Compound	Space group	Case	Functional	Result	experiment
rhombohedral BiFeO3	No. 161	-	r²SCAN+U	piezoelectric charge coefficient d33 along the direction of its maximum 86.3 pC/N; maximum longitudinal piezoelectric stress coefficient 4.97 C m⁻²; max. clamped-film piezoelectric constant e31,f 5.82 C m⁻²; hydrostatic piezoelectric strain constant 27.9 pC/N; minimum principal converse piezoelectric coefficient d with the field along the polar axis 5.4 pC/N; maximum shear piezoelectric coefficient 166.8 pC/N	-
monoclinic TlCuO	No. 14	temperature: 300	HSE06 hybrid DFT	largest principal value of the lattice thermal conductivity tensor at 300 K (HSE06, phonon BTE) 0.32 W m-1 K-1; average lattice thermal conductivity without isotope scattering at 300 K from the Boltzmann transport equation using HSE06 0.29 W m-1 K-1; fraction of the scattering of heat-carrying phonons arising from four-phonon (4ph) processes in an HSE06 Boltzmann transport calculation at 300 K 28.9 %; phonon mean-free-path at a normalised accumulated thermal conductivity of 0.5 at 300 K (Peierls–Boltzmann equation, HSE06) 3.0 nm; lattice thermal conductivity along the a axis at 300 K from the Boltzmann transport equation with HSE06 0.32 W m-1 K-1; lattice contribution to the thermal conductivity along b at 300 K (Boltzmann transport, HSE06 hybrid functional) 0.28 W m-1 K-1	-
tetragonal SeO2	No. 135	-	r²SCAN+rVV10	highest Γ-point phonon frequency without LO–TO splitting 937 cm⁻¹; phonon frequency ω of the strongest Raman-active mode with 700 < ω < 1400 cm⁻¹ 874 cm⁻¹; Raman efficiency of the most intense line between 700 and 1400 cm⁻¹ 885.9 10⁻⁹ per cm and steradian; Raman area ratio A_peak/A_total (strongest peak within 700–1400 cm⁻¹ over full spectrum) 28 %; total Raman efficiency S_tot in the 700–1400 cm⁻¹ window without LO lines 998.0 10⁻⁹ per cm and steradian	-
rhombohedral MgAlSbTe	No. 160	temperature: 300	Boltzmann equation in PET-MAD, on a structure that the potential relaxed and DFT didn't	wave-like tunneling fraction of κL at 300 K from the Boltzmann transport equation with a machine learning potential 0.55 %; τ_4ph⁻¹/τ_tot⁻¹ for heat-carrying phonons at T = 300 K (machine-learned potential, Boltzmann equation) 20.3 %; κ-weighted median phonon MFP (MLIP, BTE, 300 K) 115.5 nm; a-axis lattice thermal conductivity at 300 K (BTE, machine-learned potential) 20.82 W m-1 K-1; BTE-calculated LTC along the b axis at 300 K using a machine-learning force field (MLFF) 20.82 W m-1 K-1; lattice thermal conductivity along the c axis at 300 K (BTE, MLIP) 14.47 W m-1 K-1	-
tetragonal VTc4Si3 (110)	No. 140	-	r2SCAN meta-GGA	specific surface energy 2.2 J/m²	-
CsCuO2	R-3	-	r²SCAN+U	formation energy per atom -0.9 eV per atom	-
rhombohedral Li2Zr3N4	No. 166	-	r2SCAN meta-GGA	G-modulus 135 GPa; Young's modulus of elasticity 324 GPa	-
Fe2HfGe	Fm-3m	(311) surface, no spin	r²SCAN+rVV10	specific surface energy 3.1 J/m²	-
orthorhombic Sc2TiN3	No. 71	-	r²SCAN, with independent particles	Im(ñ) of the film at 193 nm 1.57; 193 nm refractive index (RI) of the film 2.19; thickness giving an optical density (OD) of 3 at a wavelength of 193 nm 67 nm	-
tetragonal Li4Zn5In2SnN8	No. 111	-	HSE06 hybrid DFT	net magnetization 0.0 Bohr magnetons per atom	-
cubic PdP3	No. 204	-	DFT (PBEsol)	mass per unit volume 4.96 g/cc; energy above the convex hull of competing phases 22 meV/atom; N(EF) 0.48 per eV per atom	density 5.787 g/cm³ (x-ray)
trigonal ordered Mg0.5Cd0.5S	No. 156	-	r²SCAN+rVV10	mass per unit volume 3.52 g/cc; energy above the convex hull of competing phases 29 meV/atom; E_coh 3.53 eV per atom	-
monoclinic SrCa6Pd3O12	No. 13	-	r2SCAN meta-GGA	G-modulus 56 GPa; Young's modulus of elasticity 146 GPa	-
cubic Ba2HgGe (110)	No. 225	-	r2SCAN meta-GGA	workfunction 2.5 eV	-
hexagonal Co2NiBe6	No. 189	-	r2SCAN meta-GGA	maximum local moment m_max 1.25 μB; μ_0M_s 0.00 T; absolute spin polarisation at the Fermi level 0.00 %; energetic preference for ferromagnetism over the lowest-lying alternative ordering -20 meV per magnetic atom	-
orthorhombic Sr2Bi4Ti5O18	No. 41	-	r²SCAN+rVV10	V/N 12 Å^3/atom	-